DFT results

Crystal; System; Functional; Distance between Br and its nearest Ga neighbour [Å]; Bond-stretching force constant k between Br and its nearest Ga neighbor [eV/Å²]; Interatomic distance r(Br–Ga) to the 2nd through 3rd closest Ga atoms [Å]; k_stretch(Br–Ga) for the 2nd–3rd closest Ga atoms to Br [eV/Å²]
monoclinic gallium oxide; substitutional Br impurity at the O site (Br_O), threefold (two octahedral Ga neighbors) O site, charge +1; DFT (r2SCAN); 2.41; 5.2; 2.45; 4.5